Crystal  Symmetry  System  Theory  Remark  Result
RhNi3Ag4  R3m  -  r²SCAN  doubtful  volume per atom 14.4 Å³/atom
InB$_6$N$_4$As$_3$  Imm2, No. 44  -1.6% biaxial strain in the (010) plane  GGA-PBEsol  -  density of states within about 0.4 eV of the Fermi energy 0.081 states/eV per atom; ΔE vs. the undeformed cell 7.868 meV/atom; average in-plane normal stress (+ tensile, − compressive) -7.737 GPa
Pb$_4$CdS$_4$Te  I4/m, No. 87  +1% uniaxial strain along [100], other dimensions held  HSE06  -  calculated VBM–CBM gap 1.27 eV
delafossite PdCoO$_2$  R$\bar{3}$m, No. 166  +1.5% shear strain between [1-100] and [0001]  PBEsol+DMFT  -  maximum dynamically screened moment of a d shell in the paramagnetic state 0.123 μ_B; largest unscreened (instantaneous) d-shell local moment 1.039 μ_B; ratio of the quasiparticle effective mass to the band mass 1.230